Calculated properties

## K2LiAlF6:Cr³⁺ at 4 GPa
embedded-cluster CASCI(3,5) on r2SCAN orbitals results
⁴A_2 → ²E transition energy: 1.949 eV
vertical ⁴A_2 → ⁴T_2 transition energy: 1.913 eV
⁴T_2 Stokes shift: 0.331 eV
emitted photon energy: 1.582 eV